Calculated properties

ClMoO5PRb (No. 129) by MACE-MPA-0 (machine-learned potential) -> V/N 18.3 Å3/atom
monoclinic Pd$_8$SbTe$_2$ (100) (C2/m), t$_{film}$ = 21.4 Å by PBEsol -> work function 4.57 eV
monoclinic Pt$_3$SSe$_3$Te$_2$ (010) (Cm), t$_{film}$ = 5.8 Å by PBEsol (remark: doubtful: the cell's symmetry or starting geometry may have kept it from a lower structure) -> E$_{surf}$ 0.89 J m-2
monoclinic Sc$_2$Pd$_3$Au$_4$ (100) (C2/m), t$_{film}$ = 8.6 Å by PBEsol -> work function 3.76 eV